According to DFT-HSE06, defect complex of W_Ga and H near the interface of amorphous Al₂O₃ on amorphous InGa₃Zn₂O₈ (6.3 Å deep in a-InGa₃Zn₂O₈, measured from interface 1) (remark: one site in one model; includes a wider rearrangement of the stack; binding against interstitial H probably comes from the glass's unlike sites, not an attraction; an unsure charge correction; not checked against measurements) has a binding energy (positive if bound) relative to interstitial H 5.5 Å into the amorphous InGa3Zn2O8 (Fermi level at mid-gap of amorphous InGa3Zn2O8) of 0.94 eV.